Calculated properties

the mean of r²SCAN and BEEF-vdW gives adsorbed oxygen on a single-layer Pt skin on Pd(111) (slab strained by +7%) an adsorption energy of oxygen on increasing the coverage from 1/2 to 1 ML of -0.2 eV and an energy to exchange the top two layers with adsorbed oxygen of -0.036 eV atom⁻¹.